MACE-MPA-0+D3(BJ) (machine-learned potential) gives Li2NiH4 in I4/mmm a softest optical mode frequency at q = 0 (negative if unstable) of 295.5 1/cm. PBEsol predicts that wurtzite MgO in P63mc (-3% biaxial strain in the (11-20) plane) has a softest optical mode frequency at q = 0 (negative if unstable) of 197.6 1/cm. PET-OMat-S (machine-learned potential) predicts that Sc2GaAlN4 in Cm has a softest optical mode frequency at q = 0 (negative if unstable) of 107.2 1/cm. PBEsol+D3(BJ) predicts that α-SnO has a softest optical mode frequency at q = 0 (negative if unstable) of 118.0 1/cm. MACE-MPA-0 (machine-learned potential) predicts that a sheet of BiInS3 has a softest optical mode frequency at q = 0 (negative if unstable) of 28.78 1/cm. PBE+D3(BJ) gives 1T-SnSe2 in P-3m1 (+2% biaxial strain in the (0001) plane) a softest optical mode frequency at q = 0 (negative if unstable) of 127.6 1/cm. PBE predicts that Cd2BeS2Se in P3m1 has a softest optical mode frequency at q = 0 (negative if unstable) of 29.91 1/cm. PET-OMat-S (machine-learned potential) gives a 2D slab of InTe (on the lattice of InSe) a softest optical mode frequency at q = 0 (negative if unstable) of 29.76 1/cm.